DFT results

With r2SCAN+rVV10, we obtain for SiMe3F adsorbed on bare Ir(111) (non-dissociative adsorption, θ = 0.98 nm⁻²) (remark: this method missed its lab check) an adsorbate binding energy E_b (more negative = stronger binding) of -0.57 eV. With optB88-vdW//rev-vdW-DF2, we obtain for CH2NH* → CHNH* + H* on the Si-terminated Mo5Si3(110) surface (remark: the same calculation in rev-vdW-DF2 missed its lab check) a forward activation barrier from the adsorbed reactant of 1.21 eV and an E_TS relative to the gas-phase reactant of -1.02 eV. With LAK on r2SCAN geometries, we obtain for an O atom (bonded to 4 In; 2.87 Å from the defect) at an O vacancy holding one H (charge +1; as H on metal; the missing O was bonded to 3 In; nearest metals In at 1.6 Å, In at 2.2 Å, In at 2.4 Å, In at 3.1 Å and In at 3.8 Å) in amorphous In2O3 (remark: such values missed their lab check; a learned potential made the glass; includes a lasting rearrangement of the glass) an oxygen-17 quadrupolar coupling C_Q of 0.94 MHz. Calculations on Mo_5/θ-TaN(0001) with 1 ML NH occupying the next N sites (minimum-energy piled-up or vertical arrangement) with PBEsol (remark: an idealized termination) yield a smallest Mo-Mo separation within the cluster of 2.19 angstrom, a d_min(N_surf) of 2.02 angstrom, a sum of the Bader charges of the cluster atoms of 1.70 e, a sum of the Hirshfeld spin moments of the cluster atoms of 0.0 Bohr magnetons and an adhesion energy of the cluster to the support, without cluster relaxation energy (positive = attractive) of 6.33 eV. With RPBE//rev-vdW-DF2, we obtain for dissociation of adsorbed CH2C into adsorbed CHC and an adsorbed H atom on Si-terminated PtSi(011) (axes b < a < c) (remark: not checked against measurements; the surface itself rearranges) a ΔE_rxn (species adsorbed separately) of -0.20 eV. With DD-PBE0, we obtain for Cl_O in low-density a-InGaZnO4 (5.53 g/cm³) (oxygen site, original nearest neighbors: Ga 1.87 Å, In 2.11 Å, In 2.24 Å, In 2.42 Å) (remark: a learned potential made the glass; not checked against measurements; one site in one model; includes a lasting rearrangement of the glass) a ΔE_rxn of O vacancy filling (½Cl2 reference, charge 0 → +1, E_F = E_C, negative when favored) of -0.57 eV and a ΔE_rxn of O vacancy filling (½Cl2 reference, charge +2 → +1, E_F = E_C, negative when favored) of -1.65 eV. With HSE06, we obtain for tetragonal (P42/nmc) HfO2 with La on 12.5% of the cation sites, Ce on 6.25% of the cation sites and compensating vacancies on 3.12% of the O sites (stress-free, one quasi-random Hf26La4Ce2O62 cell) (remark: not checked against measurements; the tetragonal cell is distorted, and is tetragonal only on average) a smallest pseudocubic lattice constant of 5.142 angstrom, a second-longest pseudocubic lattice parameter of 5.187 angstrom and a max(a_pc, b_pc, c_pc) of 5.281 angstrom. With DD-r2SCAN, we obtain for a Tc substitutional on Ga in β-gallium sesquioxide (at the Ga site with 6 O neighbors (average distance 2.00 Å), spin moment 3 μB in the +1 charge state and 2 μB in the 0 charge state) (remark: such values missed their lab check) a vertical emission energy for radiative electron capture at charge state +1 of 0.36 eV and an E_opt (vertical), electron photoionization to the conduction band from charge 0 of 2.17 eV. With transition-state theory on HSE06-D3(BJ)//r2SCAN+rVV10, we obtain for the reaction O-H* + AlHMe2 → O-AlHMe* + CH4 (AlHMe2 = hydridodimethylaluminium) on methyl-terminated amorphous SiO2 with residual OH (2.8 Si-CH3 and 1.4 OH per nm²), a model of SiOCH (1.45 nm² periodic slab, gas held at 10 Pa) (remark: r2SCAN+rVV10 missed its lab check on sticking probabilities; one patch of a glass that a learned potential made; the slab may have a lower form; with estimated vibrations) a log10(r_net / s⁻¹) per site at 150 °C, competing reactions neglected of 4.5, a log10(r_net / s⁻¹) per site at 250 °C, competing reactions neglected of 4.4, a log10(r_net / s⁻¹) per site at 350 °C, competing reactions neglected of 4.0 and a log10(r_net / s⁻¹) per site at 450 °C, competing reactions neglected of 3.5. With LAK on r2SCAN geometries, we obtain for an H atom (neighbours Ga at 1.61 Å (which has 3 O), Ga at 1.79 Å (4 O); nearest O at 2.48 and 2.49 Å) at an O vacancy holding one H (charge 0; as H on metal; the missing O was bonded to 2 Ga and 1 Zn; nearest metals In at 1.9 Å, Zn at 2.2 Å, Ga at 2.7 Å, In at 3.0 Å and Ga at 3.1 Å) in amorphous mixed oxide of indium, gallium and zinc in the atomic proportions 1:1:2 (remark: not checked against measurements; a learned potential made the glass; it may ionize in a larger cell; this form is never the stable one in HSE06) an isotropic ¹H HFCC of 4.2 MHz, a smallest-magnitude principal value of the ¹H hyperfine tensor of 3.1 MHz, an intermediate-magnitude principal value of the ¹H hyperfine tensor of 3.3 MHz and a principal ¹H hyperfine coupling constant of greatest magnitude of 6.1 MHz. Calculations on a nearest-neighbor Co_i–C_Si pair in c-Si (charge 0, spin 1/2, about C2v symmetry, nucleus: Si with 4 Si at 2.35 to 2.46 Å and 1 Co at 2.66 Å, 2.66 Å from the atom with the most spin, mean of 4 alike) with r2SCAN on HSE06 geometries (remark: rough, as it's sensitive to the k-mesh; the isotropic part lacks core polarization) yield a Si-29 contact hyperfine constant of -5.21 MHz and an axial spin-dipolar term b of the ²⁹Si A-tensor (A∥ = a_iso + 2b) of 2.22 MHz. With HSE06 on r2SCAN geometries, we obtain for an O atom (bonded to 2 In and 1 Ga; 3.47 Å from the defect) at interstitial H (charge -1; as a hydroxyl; nearest metals In at 2.6 Å, In at 2.7 Å, In at 2.9 Å, In at 2.9 Å and Ga at 3.2 Å) in amorphous mixed oxide of indium, gallium and zinc in the atomic proportions 3:2:1 (remark: such values missed their lab check; a learned potential made the glass; it may ionize in a larger cell; metals trap two of the electrons, and in HSE06 such forms are almost never as stable as charge +1; the sign means little, as η is near 1) an oxygen-17 quadrupolar coupling C_Q of 4.92 MHz. With r2SCAN, we obtain for interstitial O in amorphous In-Ga oxide (In:Ga = 2:1) (at a site where it rests at charge 0 as a peroxide ion, with O bonded to In at 2.14 Å, In at 2.15 Å, and O bonded to In at 2.27 Å, In at 2.28 Å, In at 2.63 Å) (remark: a learned potential made the glass; not checked against measurements, and a related check on crystals missed; a single hole may be bound too weakly; one site in one model; includes a lasting rearrangement of the glass; a lower form of another sort isn't counted) a (0/1-) charge transition level below the CBM of -0.04 eV and a (0/1-) charge transition level above the VBM of 1.27 eV. With ωB97X-D3(BJ), we obtain for gaseous SnF(NH2) (name: amidofluorotin) a ZPE of 0.726 eV, a smallest harmonic wavenumber of 197 1/cm and a largest harmonic wavenumber of 3700 1/cm. With transition-state theory on r2SCAN+rVV10 (no better than guessing on published processes), we obtain for the initial uptake of RuO4 after the inhibitor acetylacetone (enol) (100 Pa; a layer with a one-molecule gap in each cell wherever it stays) on clean TiN(100) slab versus an a-Si3N4 slab with mixed termination (4.3 NH2 + 4.3 NH per nm²) (partial pressure of the precursor: 10 Pa) (remark: this method missed its lab check on sticking probabilities; first steps on ideal surfaces, not a film's selectivity; one patch of a glass that a learned potential made; the limits are for a further step that takes 1 s or no time; the slab has a lower form; this approach missed its lab check on selectivity; uptake on TiN(100) is rough) a lower limit of log10(uptake rate on TiN(100) / uptake rate on Si3N4) at 150 °C of 7.5, a lower limit of log10(uptake rate on TiN(100) / uptake rate on Si3N4) at 250 °C of 6.9, a lower limit of log10(uptake rate on TiN(100) / uptake rate on Si3N4) at 350 °C of 6.4, an upper-bound log10 uptake-rate ratio TiN(100)/Si3N4 at 150 °C of 10.4, an upper-bound log10 uptake-rate ratio TiN(100)/Si3N4 at 250 °C of 9.2 and an upper-bound log10 uptake-rate ratio TiN(100)/Si3N4 at 350 °C of 8.4. With rev-vdW-DF2, we obtain for the reaction Si2H6* → 2 SiH3* on Si-terminated tetragonal WSi2(112) (remark: this method missed its lab check) a forward activation barrier from the adsorbed reactant of 0.55 eV and an E_TS relative to the gas-phase reactant of 0.16 eV. With r2SCAN+rVV10, we obtain for (1-ethyl-1,4-cyclohexadiene)(ethylbenzene)ruthenium adsorbed on a full inhibitor layer of ethanol (bound by EtOH → C2H5O* + ½ H2; 6.7 per nm²), less one molecule per cell, on bare TiN(100) slab (cell footprint 1.78 nm²) (remark: its electronic state is in doubt) a closest-contact distance r_min from adsorbate H to inhibitor H of 2.11 angstrom, a z(Ru, precursor) − z(top heavy atom, undisturbed layer) of 2.5 angstrom and a net Bader charge on the adsorbed molecule of 0.02 e. With r2SCAN, we obtain for Y,Ta-codoped polar orthorhombic Hf0.5Zr0.5O2 (Pca2₁) with 12.5% Y and 12.5% Ta on the cation sites (zero pressure, single Hf12Zr12Y4Ta4O64 SQS realization, uniform (no nucleation or domain walls) switching through the tetragonal phase) (remark: the same calculation in r2SCAN+rVV10 missed its lab check; real films switch at far lower fields) an E_c (intrinsic, max. path slope, forward) of 9.2 MV/cm and an ideal coercive field from the steepest point of the switching energy profile, backward of 10.8 MV/cm. Calculations on the initial uptake of bis(cyclopentadienyl)dimethylhafnium after the inhibitor acetic acid (100 Pa; a full layer wherever it stays) on clean (110) surface of tungsten in comparison with amorphous SiO2 bearing 4.1 OH per square nanometer (partial pressure of the precursor: 10 Pa) with transition-state theory on rev-vdW-DF2//r2SCAN+rVV10 (no better than guessing on published processes) (remark: this method missed its lab check on sticking probabilities; first steps on ideal surfaces, not a film's selectivity; one patch of a glass that a learned potential made; the limits are for a further step that takes 1 s or no time; the slab has a lower form; this approach missed its lab check on selectivity; uptake on SiO2 may be too low; uptake on W(110) may be too low) yield a lower bound on the orders of magnitude by which uptake is faster on W(110) than on SiO2 at 150 °C of -77.2 and a log10(uptake rate on W(110) / uptake rate on SiO2) at 150 °C, upper limit of -71.5. With rev-vdW-DF2, we obtain for Ta in place of one Al atom 2.2 Å below the Al/Rh-terminated RhAl(110) surface (remark: this method missed its lab check on pure metals) a formation energy of substitutional Ta on the Al site (referenced to the elemental solids) of 1.03 eV and an E_seg (vs. equivalent site 4.3 Å deep, negative when this site is preferred) of -0.47 eV. Calculations on carbon trapped by the copper vacancy in tetragonal Al2Cu [I4/mcm] (5-fold Al-coordinated C, relative to the defect-free host, chemical potentials of diamond and pure Cu) with r2SCAN+rVV10 on rescaled r2SCAN geometries (remark: not checked against measurements) yield an E_sol (no ZPE) of 1.92 eV. With RPBE//rev-vdW-DF2, we obtain for the reaction Ru(EtCp)2* → Ru(cyclo[C(CH2CH3)CCHCHCH])(EtCp)* + H* on Ru(10-15) precovered with 1.2 (EtCp) per nm² (1.69 nm² of surface per periodic cell) an E_TS relative to the gas-phase reactant of 1.20 eV and a ΔΔE_TS (covered − clean, each vs. gas phase) of 0.89 eV. Calculations on the gas-phase dissociative electron attachment e⁻ + AlH3(NCMe) → AlH2(NCMe) + H⁻ (NCMe: acetonitrile) with ωB97M-V//ωB97X-D3(BJ) (remark: not checked against measurements) yield a 0 K thermochemical limit for the reaction of 2.65 eV. Calculations on the gas-phase dissociative electron attachment e⁻ + GaCpMe2 → GaCpMe⁻ (rearranged) + CH3 with PBE0-D3(BJ)//ωB97X-D3(BJ) (remark: not checked against measurements) yield a 0 K thermochemical limit for the reaction of 1.49 eV.